First-principles data

Pb4Se3Te (C2/m), neutral Se vacancy (site 2 of 3), 32-atom cell / HSE06 / average nearest-neighbor outward relaxation at the defect site: -0.061 angstrom / largest displacement magnitude among host-lattice atoms: 0.403 angstrom
W2Mo5CrN8 (#156), point defect P_N (site 2 of 8), dopant: P, 12.5% / r2SCAN+rVV10 / density of states within about 0.4 eV of the Fermi energy: 0.433 states/eV per atom
orthorhombic barium metasilicate, (001) face, t_film = 18.7 Å / PBEsol / calculated min. direct gap: 4.198 eV
YPtNi (#189) / PET-OMat-S (machine-learned potential) / lowest q = 0 optical phonon frequency ν_opt (minus sign if imaginary): 75.79 cm^-1
Zn3S2Se (#36) / HSE06 / calculated min. direct gap: 2.852 eV
Fe7Ni3 (#12) / r2SCAN / net magnetic moment μ: 2.1 μ_B/atom [measured: Fe0.7Ni0.3 (alloy): saturation moment per atom = 2.272 μB (2 K, mean moment, mainly bcc with minor fcc before annealing)]
β-As2Te3 (R-3m), Bi substituting for As, 1 in 14 / r2SCAN+D3(BJ) / calculated maximum gap around the Fermi energy: 0.418 eV / calculated gap between the highest occupied and lowest unoccupied levels: 0.418 eV [measured: undoped As2Te3 (amorphous): optical gap = 0.83 eV (300 K, liquid quenched)]
CaMgGe (#62), (100) face, t_film = 11.1 Å / HSE03+SOC / EA: 1.8 eV
SrNi2Ge2 (I4/mmm), (101) surface, 15.3 Å film / rVV10 / density of states within about 0.2 eV of the Fermi energy: 0.544 states/eV per atom
AuCu3Al2 (I41/amd), (001) surface, 5.7 Å film / HSE06 (remark: doubtful: it includes the strain energy of another functional's geometry) / surface energy per unit area: 1.6 J/m2
Pt2Ni2Cu2Al9 (#156), neutral point defect Va_Pt (site 1 of 2), 45-site supercell, all Δμ = 0 relative to the elemental phases / PBEsol / defect formation enthalpy ΔHf: 3.1 eV
Sc2HfCu, slab model of the (110) surface, thickness: approx. 9 Å, indexing: ordered cell, substitution: Ag for outermost Cu / HSE06 / work function Φ: 3.3 eV
Ca3PdIn3Ge2 (#157), neutral point defect Va_Ge, simulation box of 27 atoms / HSE06 / density of states within about 0.4 eV of the Fermi energy: 0.259 states/eV per atom
Cd3Se2Te (#44) / r2SCAN+SOC / calculated band-gap energy: 0.8 eV
Ti2TeSe6 (#12), two-dimensional structure, N = 3 layers / r2SCAN+D3(BJ)+SOC / valence band maximum below the vacuum level: 5.4 eV
RbTlAu2I4 (#23), (001) face, t_film = 8.7 Å / HSE06 / valence band maximum below the vacuum level: 6.6 eV